Simulation summary

| formula | case | functional | remark | result |
|---|---|---|---|---|
| thermal ALD of Ir on Ir(111) from Ir(Me-amd)(CO)2, then CH3OH | doses: 10 Pa for 2 s then 100 Pa for 10 s, with 5 s purges, Me-amd: N,N'-dimethylacetamidinate | a mean-field microkinetic model on rev-vdW-DF2 (worse than guessing on published processes) | this model missed its lab check; the model has no sink for the precursor's carbon, so any that stays limits growth; by-products leave only because the model's crowding weakens their binding; unlimited, CVD-like growth from an endless supply of gas, with solid C favoured | net growth per cycle (GPC) of Ir at 300 °C 5.8 atoms/nm²; net growth per cycle (GPC) of Ir at 400 °C 170 atoms/nm² |
| AB-type thermal ALD of IrSi (A = IrF$_6$, B = SiH$_3$Cl) on Si-terminated IrSi(011) (cell axes b < a < c) | doses: 10 Pa for 2 s then 100 Pa for 10 s, with 5 s purges | a mean-field microkinetic model on r2SCAN+rVV10//rev-vdW-DF2 (worse than guessing on published processes) | this model missed its lab check; some by-products' volatility is assumed; saturation is unsure, as dense layers rebuild the surface; self-limited growth, off the film's composition | net growth per cycle (GPC) of Ir at 200 °C 0.69 atoms/nm²; net growth per cycle (GPC) of Si at 200 °C 0.00 atoms/nm² |